rev-vdW-DF2 gives a 2D sheet of Mo1 Te2 (bilayer, 180° twist, Te above a hollow site) a bilayer binding energy of 0.289 J/m².
MACE-MPA-0+D3(BJ) (machine-learned potential) gives a 2D sheet of Bi1 S1 Sb1 Te2 (bilayer, 180° twist, Te on top of Te) a bilayer binding energy of 0.246 J/m².
SevenNet-0+D3(BJ) (machine-learned potential) gives a 2D sheet of ordered In0.5Ga0.5Se (parallel bilayer, Se-on-In stacking) a bilayer binding energy of 0.292 J/m².
MACE-MPA-0+D3(BJ) (machine-learned potential) gives a 2D sheet of Se2 Sn1 (bilayer, 180° twist, Se on top of Se) a bilayer binding energy of 0.232 J/m².
LDA gives a 2D sheet of In1 Te1 (bilayer, 0° twist, Te atop Te) a bilayer binding energy of 0.067 J/m².
PBE+D3(BJ) gives a 2D sheet of ordered GaSe0.5S0.5 (double layer, interlayer rotation 180°, S at the Ga top site) a bilayer binding energy of 0.284 J/m².
PBE+D3(BJ) predicts that a 2D sheet of ordered In0.5Ga0.5S0.5Te0.5 (double layer, interlayer rotation 180°, S at the Ga top site) has a bilayer binding energy of 0.293 J/m².
PBE+D3(BJ) gives a 2D sheet of S1 Se1 W1 (bilayer, parallel stacking, S above a hollow site) a bilayer binding energy of 0.536 J/m².
r2SCAN+rVV10 gives a 2D sheet of S2 W1 (bilayer, 0° twist, S atop S) a bilayer binding energy of 0.213 J/m².
vdW-DF-cx gives a 2D sheet of Bi2 Se2 Te1 (parallel bilayer, Se-on-Te stacking) a bilayer binding energy of 0.399 J/m².
PBEsol+D3(BJ) predicts that a sheet of BiSbSe2Te (two layers, parallel, Se over Se) has a bilayer binding energy of 0.388 J/m².
PBE+D3(BJ) gives a sheet of MoSSe (two layers, turned 180°, S over Se) a bilayer binding energy of 0.356 J/m².
PBE+D3(BJ) gives a sheet of In2SeS (two layers, turned 180°, S over In) a bilayer binding energy of 0.292 J/m².
PBE+D3(BJ) gives a sheet of CdCl2 (two layers, turned 180°, Cl over Cl) a bilayer binding energy of 0.121 J/m².
PBE+D3(BJ) predicts that a sheet of HfSe2 (two layers, parallel, Se over Hf) has a bilayer binding energy of 0.361 J/m².
PBE+D3(BJ) gives a 2D sheet of Sb2 Se1 Te2 (double layer, interlayer rotation 180°, Se at the Sb top site) a bilayer binding energy of 0.425 J/m².